Calculated properties

At the rev-vdW-DF2 level, Ir(CH2CHCH2)3 adsorbed on Ir(211) precovered with 7.7 O per nm² (1.82 nm² cell) shows a shortest bond from adsorbate C to surface Ir of 2.17 Å, a longest Ir-C bond length within the adsorbate of 2.29 Å and a longest C-C bond length within the adsorbate of 1.48 Å.